| crystal | system | theory | remark | result |
|---|---|---|---|---|
| low-density a-InGaZnO4 model with ρ = 5.24 g·cm⁻³ | In atom (bonded to 5 O; 3.13 Å from the defect) at an O vacancy holding one H (charge +1; as H on metal; the missing O was bonded to 2 In and 1 Ga; nearest metals In at 2.0 Å, Ga at 2.0 Å, In at 2.1 Å, Ga at 3.0 Å and In at 3.5 Å) | r2SCAN meta-GGA | such values missed their lab check, which had only other elements; a learned potential made the glass | C_Q (e²qQ/h) of ¹¹⁵In -391 MHz; η (EFG) 0.25 |
| dried amorphous SiO2, with strained, exposed Si and 1.4 free OH per nm² | surface Si atom (bonded to 4 O, and to N of the adsorbate; 1.5 Å below the adsorbate-free surface's top heavy atom) beside intact adsorbed NMe3, coverage 0.69 per nm² | r²SCAN ΔSCF on r²SCAN+rVV10 geometries | its lab check passed, but had no case like this; one small patch, and a learned potential made the glass; the surface is metastable, as it has a lower form | Si 2p3/2 binding energy (referenced to the vacuum level of the adsorbate-free surface, calibrated to one measured line) 109.12 eV; Si 2p3/2 core-level shift with respect to the substrate line 0.31 eV; Si 2p3/2 XPS shift due to initial-state effects, measured from the substrate's own peak 0.66 eV; Si 2p3/2 XPS shift due to final-state effects, measured from the substrate's own peak -0.35 eV |